DFT results

Compound	Space group	Case	Method	Mean surface energy γ [J/m^2]	Average tensile surface stress (τ11 + τ22)/2 [N/m]
ordered In0.75Ga0.25N(20-1)	Cm, no. 8	terminated by In over N	r2SCAN	1.95	0.4